clean Si(001)-2×1, strained by +1.5% in its plane, reaction SiHCl3(g) → SiHCl2* + Cl* (dissociative adsorption; the two halves go to the two atoms of one dimer) at whichever two nearby dimer atoms give the lowest path (bare Si and bare Si), 2.44 nm² cell; r2SCAN+rVV10; length of the new Si-Si bond in the product 2.33 Å; length of the new Cl-Si bond in the product 2.08 Å